Computed values

Q: What does GGA-PBEsol give for MgHg3S2Te2 in Pm (+1.6% biaxial strain in the (001) plane)?
A: The strain energy is 2.793 meV atom⁻¹ and the mean biaxial stress (tension positive) is 0.955 GPa.

Q: What does MACE-MPA-0 (machine-learned potential) give for tetragonal NaCd₂GaO₄ in I4̄2m, No. 121?
A: The atomic volume is 15.3 Å^3/atom.

Task: estimate the r²SCAN result for trigonal MgHg₅S₃Se₃ in P3m1, No. 156 (remark: without LO-TO splitting).
Answer: highest Γ-point phonon frequency 292 1/cm

Task: estimate the r²SCAN result for tetragonal Cr₃WSb₈ in P422, No. 89.
Answer: atomic volume 21.9 Å^3/atom